Simulation summary

HSE06 ΔSCF on r2SCAN+rVV10 geometries run on bare monoclinic ZrO2(-111), surface Zr atom (bonded to 5 O, and to Cl of the adsorbate; 0.8 Å below the adsorbate-free surface's top heavy atom) beside reacted AlCl3 (split into AlCl2 (on O and Zr) and Cl (on Zr)), coverage 0.75 per nm² (remark: its lab check passed, but had no case like this; other products may be lower; less sure for a transition metal in a compound) finished: Zr 3d5/2 binding energy shift relative to the substrate peak = -0.02 eV